Simulation summary

rhombohedral Be4MgS2Se3 (No. 160) by r²SCAN → electron effective mass m* 0.39 m0
CaGeTe2 (R-3m) by DFT-LDA → electron effective mass m* 0.20 m0
monoclinic ZrSrAs2O8 (No. 12) by HSE → electron effective mass m* 0.93 m0
cubic ZrBaF6 (No. 225) by r²SCAN (remark: doubtful: two programs disagree under PBEsol) → electron effective mass m* 3.05 m0
PbMg2H6 (P4/mmm) by HSE → electron effective mass m* 0.39 m0
rhombohedral Pb3SnS8 (No. 148) by rev-vdW-DF2 (remark: doubtful) → electron effective mass m* 0.70 m0
monoclinic PtPdGe2S4Se2 (No. 8) by r2SCAN+rVV10 → electron effective mass m* 0.47 m0
orthorhombic InPS3 (No. 36) by r2SCAN+D3(BJ) → electron effective mass m* 0.35 m0